rev-vdW-DF2 run on adsorbed cyclo[CH(SiI2)CHCHCHCH] species on (011)-oriented, silicon-terminated RhSi (isostructural with MnP, axes chosen so that b < a < c) finished: shortest interfacial I–Rh bond, adsorbate I to surface Rh = 2.93 Å, shortest interfacial Si–Rh bond, adsorbate Si to surface Rh = 2.32 Å, shortest interfacial C–Si bond, adsorbate C to surface Si = 1.94 Å, shortest interfacial C–Rh bond, adsorbate C to surface Rh = 2.41 Å, length of the longest I-Si bond within the adsorbed species = 2.62 Å, intra-adsorbate Si–C bond length = 1.92 Å
PBEsol ΔSCF on r²SCAN+rVV10 geometries run on bare Si(100) in the p(2×2) buckled-dimer reconstruction, O atom (in C2H5O; bonded to C, and to Si of the surface) of reacted Si(OEt)4 (split into C6H15O3Si (on Si) and C2H5O (on Si)), surface coverage 0.85 nm⁻² (remark: not checked against measurements; other products may be lower) finished: O 1s BE shift from O bonded to C and Si in TEOS vapor = -0.94 eV
HSE06 run on amorphous In-Ga-Zn oxide (In:Ga:Zn = 1:3:6), O vacancy (charge +1; the missing O was bonded to 1 Ga and 2 Zn; nearest metals Zn at 1.7 Å, Ga at 1.7 Å, Zn at 2.3 Å, Zn at 2.6 Å and Ga at 3.3 Å) (remark: not checked against measurements; a learned potential made the glass) finished: excess energy over the mean of the next higher and next lower charge states (positive means never the ground state) = 1.62 eV
HSE06 run on ferroelectric orthorhombic HfO2, nitrogen incorporated on the oxygen sublattice complexed with the oxygen vacancy (N(O)–V(O)), ground-state configuration in each charge state (remark: the supercell may bias an open shell's anisotropy; a charge isn't stable at this strain; not checked against measurements) finished: E_form(ε_biax = +2%) − E_form(ε_biax = 0), (001) plane, q = 0 = 64 meV
r²SCAN+rVV10 run on free-standing wz-GaN(0001) (bulk space group P6_3mc, thickness of 4 cation layers), 2×2 slab model with a 35 Å² cross section, F⁻/H⁺ added to the positive/negative side, 3 per side (remark: not checked against measurements) finished: average cation Bader charge in cation layer 1 (counted from the positive polar surface) = 1.76 e, average cation Bader charge in cation layer 2 (counted from the positive polar surface) = 1.62 e, average cation Bader charge in cation layer 3 (counted from the positive polar surface) = 1.62 e, average cation Bader charge in cation layer 4 (counted from the positive polar surface) = 1.63 e
rev-vdW-DF2//r²SCAN+rVV10 run on 4H-SiC(0001) with all other sites capped by H, reaction SiH3Cl(g) → SiH3* + Cl* (dissociative adsorption) at two neighbouring top atoms (bare Si and bare Si), 0.98 nm² simulation cell (remark: r2SCAN+rVV10 missed its lab check on barriers; a spin crossing wasn't calculated; its electronic state is in doubt) finished: barrier height referenced to the adsorbed state = 0.01 eV, energy of the transition state above the separated reactants = -0.27 eV, reverse activation energy = 2.92 eV, max(E_j − E_i) over all states i and later states j of the reaction path = 0.01 eV
ωB97M-V//ωB97X-D3(BJ) run on formation of the F⁺ fragment ion from gaseous CHF2Cl⁺ by neutral loss of CHFCl (remark: not checked against measurements; may be wrong, to judge by measurements) finished: energy of dissociation at 0 K = 10.63 eV
harmonic transition-state theory on RPBE//rev-vdW-DF2 run on the reaction cyclo[CH2CH2CH2CHCH]* → cyclo[CH2CH2CHCHCH]* + H* on Al-terminated RuAl(100) finished: log10 of the rate constant of the forward reaction in s⁻¹ at 200 °C = 4.1, log10 of the rate constant of the forward reaction in s⁻¹ at 300 °C = 5.7, log10 of the rate constant of the forward reaction in s⁻¹ at 400 °C = 6.8, log₁₀(k_−1/s⁻¹), reverse step, per site with θ = 1 for each reacting adsorbate, T = 300 °C = 6.7, log₁₀ of the surface reaction probability per collision from the gas phase at 300 °C = -10.5
rev-vdW-DF2 run on COH adsorbed on the Si-terminated CoSi2(111) surface finished: shortest interfacial C–Co bond, adsorbate C to surface Co = 1.79 Å, shortest interfacial C–Si bond, adsorbate C to surface Si = 1.86 Å, intra-adsorbate C–O bond length = 1.31 Å, intra-adsorbate O–H bond length = 0.98 Å
PBE0-D3(BJ)//ωB97X-D3(BJ) run on oxidative addition reaction Rh(CH2CHCH2)(CO) + H2O → RhH(CH2CHCH2)(OH)(CO) in the gas phase (remark: the same calculation in ωB97M-V missed its lab check on activation energies) finished: H(TS) − H(separated reactants) at 298 K on the singlet (S = 0) surface = 45.8 kJ/mol
LAK ΔSCF on r²SCAN geometries run on amorphous multicomponent oxide with In, Ga and Zn cations in a mole ratio of 2:1:1, O atom (neighbours Zn at 1.95 Å (which has 4 O), In at 2.03 Å (6 O), In at 2.06 Å (5 O); 2.58 Å from the defect) at interstitial H (charge -1; as H on metal; nearest metals Ga at 1.6 Å, In at 2.1 Å, Ga at 2.9 Å, Ga at 3.3 Å and Ga at 3.7 Å) (remark: not checked against measurements; a learned potential made the glass; usually not the lowest form at this charge; includes a lasting rearrangement of the glass; without the cell's charged background, about 0.2 eV higher per unit of positive charge) finished: O 1s core-level shift (CLS) from the mean O binding energy in the pristine film = -0.55 eV
PBEsol + Boltzmann transport run on bcc W(110) roughened by 0.5 monolayer of its own atoms on random lattice sites, mean over 2 configurations, 114 Å² surface unit cell (remark: the same calculation in r2SCAN missed its lab check) finished: surface diffuseness 1 − p (0 = fully specular) = 0.725, resistivity size-effect coefficient per surface, Δρ × t, thick-film limit, average over current directions = 9.73 μΩ cm nm, (ρ − ρ_bulk)·d per surface of a thick film, current parallel to [001] = 12.04 μΩ cm nm, (ρ − ρ_bulk)·d per surface of a thick film, current parallel to [1-10] = 7.42 μΩ cm nm
DD-RSH-CAM run on YAl3N4 (Cm), Mn on Y's site, an ordered alloy (remark: this method missed its lab check on levels) finished: E_ZPL (electron capture, initial charge 0) = 2.14 eV, lattice relaxation energy for electron capture by the 0 charge state = 0.82 eV, mean phonon energy ħω for electron capture at q = 0 = 87 meV, lower bound on the Huang–Rhys factor S for electron capture in charge state 0 = 9.5, classical energy barrier to non-radiative electron capture by the defect in charge state 0 = 0.54 eV, peak photon energy emitted if electron capture by the 0 charge state is radiative = 1.32 eV
HSE06 on r²SCAN geometries run on amorphous Ga-Zn mixed oxide with a molar Ga-to-Zn ratio of 2:1, O atom (bonded to 2 Ga and 1 Zn; 2.73 Å from the defect) at an O vacancy holding one H (charge +1; as H on metal; the missing O was bonded to 3 Ga; nearest metals Ga at 1.9 Å, Ga at 2.4 Å, Ga at 2.6 Å, Ga at 3.0 Å and Zn at 3.3 Å) (remark: such values missed their lab check; a learned potential made the glass; includes a lasting rearrangement of the glass) finished: C_Q (e²qQ/h) of ¹⁷O = 5.85 MHz
scalar-relativistic MP2 run on pair of neutral Zn and Ge atoms in vacuum, lowest-energy state found, with respect to the isolated atoms (remark: not checked against measurements) finished: energy relative to the separated atoms at R = 0.25 Å = 9828.6 eV, energy relative to the separated atoms at R = 0.7 Å = 485.0 eV, energy relative to the separated atoms at R = 0.8 Å = 291.7 eV, energy relative to the separated atoms at R = 0.9 Å = 170.7 eV, energy relative to the separated atoms at R = 1 Å = 101.3 eV, energy relative to the separated atoms at R = 1.1 Å = 62.10 eV
harmonic transition-state theory on rev-vdW-DF2 run on surface reaction CH2NH_ads → CH2_ads + NH_ads on NiSi2(111), Si termination (remark: this method missed its lab check on barriers) finished: log10 of the rate constant of the forward reaction in s⁻¹ at 200 °C = -2.5, log10 of the rate constant of the forward reaction in s⁻¹ at 300 °C = 0.3, log10 of the rate constant of the forward reaction in s⁻¹ at 400 °C = 2.2, log₁₀(k_−1/s⁻¹), reverse step, per site with θ = 1 for each reacting adsorbate, T = 300 °C = 4.0, log₁₀ of the surface reaction probability per collision from the gas phase at 300 °C = -5.2
PBEsol ΔSCF on r²SCAN+rVV10 geometries run on bare cubic TaN(100), distorted, surface Ta atom (bonded to 5 N, and to Cl of the adsorbate; 0.7 Å below the adsorbate-free surface's top heavy atom) beside intact adsorbed SiMe3Cl, coverage 0.65 per nm² (remark: its lab check passed, but had no case like this; the thin slab distorts; the surface is metastable, as it has a lower form; the slab is probably too thin, so it may be 0.4 eV off; its calibration, in a metal, may not carry over; at best metastable, as a reacted form is lower) finished: Ta 4f7/2 core-level binding energy relative to E_F (calibrated against one experimental peak) = 23.82 eV
PBE0-D3(BJ)//ωB97X-D3(BJ) run on gas-phase dissociative ionization e⁻ + CuCp(OH2) → CuCp + H2O⁺ + 2 e⁻ (remark: not checked against measurements) finished: minimum energy thermochemically required for the reaction at 0 K = 13.25 eV
PBEsol with a finer k-mesh on r²SCAN+rVV10 geometries run on TiN/o-Hf0.5Zr0.5O2/TiN stack in short circuit ((001)-oriented Pca2_1 film, Ti-terminated (111) electrodes), 8 cation planes thick, ordered alloy, rock-salt TiN strained to fit the film, abrupt single-domain model, polarization counted from cubic fluorite, with 1 O added for each outermost cation at its top interface, polarized away from the top interface (remark: not checked against measurements; the film became distorted at an interface; the reference film became distorted at an interface; includes any change in the interface's reconstruction) finished: O insertion energy at the stoichiometric interface (μ_O from O2 at 0 K, no correction applied) = -4.82 eV per O added
r²SCAN + a Boltzmann size-effect model run on CuAu-type LiBi, (001) surface orientation, in-plane transport direction orthogonal to [100], no grain boundaries, purely diffuse surface scattering (remark: not checked against measurements; its bulk resistivity comes from a calculation that missed its lab check) finished: film resistivity ρ at t = 5 nm, T = 295 K = 11.9 μΩ·cm, film resistivity ρ at t = 10 nm, T = 295 K = 10.9 μΩ·cm, film resistivity ρ at t = 20 nm, T = 295 K = 10.4 μΩ·cm
r2SCAN run on amorphous In-Ga mixed oxide with a molar In-to-Ga ratio of 1:1, O atom (bonded to 3 Ga; 2.81 Å from the defect) at interstitial H (charge -1; as a hydroxyl; nearest metals Ga at 2.5 Å, In at 2.7 Å, Ga at 2.8 Å, In at 3.1 Å and Ga at 3.3 Å) (remark: such values missed their lab check; a learned potential made the glass; it may ionize in a larger cell; metals trap two of the electrons, and in HSE06 such forms are almost never as stable as charge +1; includes a lasting rearrangement of the glass) finished: C_Q (e²qQ/h) of ¹⁷O = 6.52 MHz, asymmetry η_Q of the quadrupole coupling tensor = 0.08
CCSD(T)//ωB97X-D3(BJ) run on gas-phase dissociative electron attachment e⁻ + AlEtCl → AlCl⁻ + C2H5 (remark: not checked against measurements) finished: minimum energy thermochemically required for the reaction at 0 K = 1.06 eV
PBE0-D3(BJ) run on gaseous Rh(thd)(C2H4)2, thd: 2,2,6,6-tetramethyl-3,5-heptanedionato finished: coordination bond length Rh-O, central atom to ligand = 2.028 Å, coordination bond length Rh-C, central atom to ligand = 2.101 Å, IAO atomic charge at the Rh center = 0.70 e, Q_Bader of the central Rh = 0.72 e
ωB97M-V/SMD//B3LYP-D4 run on the aqueous cleavage of the W-O bond of WO2(OH)-OWO2OH (a cluster model of WO3) by H2PO4⁻, 3 further explicit waters, etchant at 1 mol/L, a path on which the metal first binds the new group (remark: this method missed its lab check; the metal has fewer neighbors than in many solids, so may react far more easily than its film; the metal may hold too few waters; ωB97M-V's barriers on metals are below measured ones; forms with a further bridge, which can be much lower, were left out) finished: ΔG‡ at 25 °C (maximum rise in G from the reactants or any prior minimum) = 42.3 kJ/mol, log10 k (Eyring, per bond, k in s⁻¹, 25 °C, 1 M etchant) = 5.4
LAK on r²SCAN geometries run on amorphous In-Zn oxide (In:Zn = 1:3), O atom (bonded to 1 In and 3 Zn at 1.98 to 2.13 Å), defect-free, quenched sample 2 (remark: such values missed their lab check; a learned potential made the glass) finished: C_Q (e²qQ/h) of ¹⁷O = -1.34 MHz
HSE06 on r²SCAN geometries run on amorphous In-Ga-Zn oxide (In:Ga:Zn = 3:1:2), In atom (neighbours O at 2.07, 2.09, 2.11, 2.18 and 2.21 Å; nearest metal In at 3.17 Å; 2.94 Å from the defect) at interstitial H (charge +1; as a hydroxyl; nearest metals Zn at 2.2 Å, Ga at 2.5 Å, In at 2.6 Å, In at 2.9 Å and In at 2.9 Å) (remark: such values missed their lab check, which had only other elements; a learned potential made the glass) finished: C_Q (e²qQ/h) of ¹¹⁵In = 282 MHz, asymmetry η_Q of the quadrupole coupling tensor = 0.43
r2SCAN run on amorphous multicomponent oxide with In, Ga and Zn cations in a mole ratio of 1:3:2, O atom (bonded to 1 In and 2 Ga at 1.85 to 2.13 Å), sample 3, generated by quenching, no defect introduced (remark: such values missed their lab check; a learned potential made the glass) finished: C_Q (e²qQ/h) of ¹⁷O = 4.91 MHz, asymmetry η_Q of the quadrupole coupling tensor = 0.19
ωB97M-V//ωB97X-D3(BJ) run on exchange reaction TiI4(g) + Zn(C2H5)2(g) → Ti(C2H5)I3(g) + Zn(C2H5)I(g) (remark: not checked against measurements; part of the path wasn't followed, so the barrier may be higher) finished: H(TS) − H(separated reactants) at 298 K on the singlet (S = 0) surface = -4.5 kJ/mol
r²SCAN ΔSCF on r²SCAN+rVV10 geometries run on bare a-InGaZnO4, In atom (in C6H15InN; bonded to 2 C and N, and to O of the surface) of reacted (3-dimethylaminopropyl)dimethylindium (split into C6H15InN (on O) and CH3 (on In)), surface coverage 0.86 nm⁻² (remark: its lab check passed, but had no case like this; one small patch, and a learned potential made the glass; its calibration, in a metal, may not carry over; other products may be lower) finished: In 3d5/2 binding energy (referenced to the vacuum level of the adsorbate-free surface, calibrated to one measured line) = 450.39 eV
LDA on r²SCAN+rVV10 geometries run on freestanding (101)-oriented ZrO2 thin film 8 cation layers thick, cut from the ferroelectric orthorhombic Pca2_1 phase, biaxially strained by +1.5%, bare surfaces, polar axis [001] (remark: not checked against measurements; includes the effect of the field from its faces' net charge; it may have no barrier to the lower form; only metastable) finished: (E_slab − N·E_bulk)/(2A), with E_bulk at the same strain as the slab = 1.928 J/m², ΔE vs. unstrained bulk m-phase (P21/c) = 652.1 meV per cation
r²SCAN with semicore states run on glassy Ga2O3, O atom (bonded to 3 Ga at 1.79 to 2.22 Å), sample 2, generated by quenching, no defect introduced (remark: such values missed their lab check; a learned potential made the glass) finished: C_Q (e²qQ/h) of ¹⁷O = 5.76 MHz
r²SCAN+rVV10 run on wurtzite AlN with Nd on 8.33% of the cation sites, stress-free, one quasi-random Al44Nd4N48 cell, uniform polarization reversal through the layered hexagonal structure (remark: not checked against measurements) finished: polarization switching barrier = 260.5 meV per formula unit, energy of the switched state relative to the initial state, with the dopant sites unchanged = 1.0 meV per formula unit, c-axis spontaneous polarization, half the polarization change on switching = 127.4 μC/cm²